First-principles data

When the reaction W(CO)6 → W(CO)5* + CO at a full inhibitor layer of (dimethylamino)trimethylsilane (bound by SiMe3(NMe2) + H* → SiC3H9* + C2H7N; 2.8 per nm²), less one molecule per cell, on amorphous SiO2 with 4.1 OH per nm² (1.45 nm² cell) is calculated with HSE06-D3(BJ)//r2SCAN+rVV10 (remark: not checked against measurements; one patch of a glass that a learned potential made; the slab has a lower form), the E_TS relative to the separated reactants is 1.00 eV, the E_a from the adsorbed state is 1.71 eV, the E_TS(inhibited) − E_TS(uninhibited), each at its best site is 0.55 eV, the ΔE_r for forming the adsorbed products from the non-interacting reactants is 0.63 eV and the energy of the separated products relative to the separated reactants is 0.80 eV.
We ran r2SCAN+rVV10 on the reaction N-H* + Ru(EtCp)2 → N-Ru(EtCp)* + EtCpH (Ru(EtCp)2 = bis(ethylcyclopentadienyl)ruthenium) at a full inhibitor layer of acetylacetone (enol) (bound by Hacac + NH2* → C5H7O2* + NH3; 3.4 per nm²), less one molecule per cell, on amorphous Si3N4 with 4.3 NH2 and 4.3 NH per 100 Å² of surface (supercell area of 1.16 nm²) (remark: not checked against measurements; its edge-sharing tetrahedra may be unusually reactive; one patch of a glass that a learned potential made; the slab has a lower form) and found that its E_TS relative to the separated reactants is 2.55 eV, its E_a from the adsorbed state is 3.39 eV, its E_TS(inhibited) − E_TS(uninhibited), each at its best site is 0.93 eV, its ΔE_r for forming the adsorbed products from the non-interacting reactants is 1.82 eV and its energy of the separated products relative to the separated reactants is 2.56 eV.
We ran rev-vdW-DF2//r2SCAN+rVV10 on the reaction AlMe2(OiPr) → AlMe(OiPr)* + Me* (AlMe2(OiPr) = isopropoxodimethylaluminium) at a full inhibitor layer of acetylacetone (enol) (bound by Hacac → C5H7O2* + ½ H2; 2.5 per nm²), less one molecule per cell, on bare Ru(0001) (1.57 nm² cell) (remark: not checked against measurements) and found that its E_TS relative to the separated reactants is -1.22 eV and its E_a from the adsorbed state is 0.17 eV.
We ran optB88-vdW//r2SCAN+rVV10 on the reaction [C2H5O]* + MoO2Cl2 → Cl* + [C2H5O]MoO2Cl at a full inhibitor layer of ethanol (bound by EtOH + OH* → C2H5O* + H2O; 5.4 per nm²) on amorphous Al2O3 with 7.2 OH per nm² (1.11 nm² cell) (remark: not checked against measurements; an unconfirmed saddle; one patch of a glass that a learned potential made; the slab has a lower form) and found that its E_TS relative to the separated reactants is -0.65 eV and its E_a from the adsorbed state is 0.26 eV.
We ran optB88-vdW//r2SCAN+rVV10 on the reaction Hf(OiPr)4 → Hf(OiPr)3* + OiPr* (Hf(OiPr)4 = tetraisopropoxohafnium) at a full inhibitor layer of (dimethylamino)trimethylsilane (bound by SiMe3(NMe2) → SiC5H14N* + ½ H2; 2.0 per nm²) on clean W(110) surface (supercell area of 1.48 nm²) (remark: not checked against measurements; the inhibitors move aside, over an unknown barrier) and found that its E_TS relative to the separated reactants is 1.95 eV, its E_a from the adsorbed state is 3.05 eV and its E_TS(inhibited) − E_TS(uninhibited), each at its best site is 5.01 eV.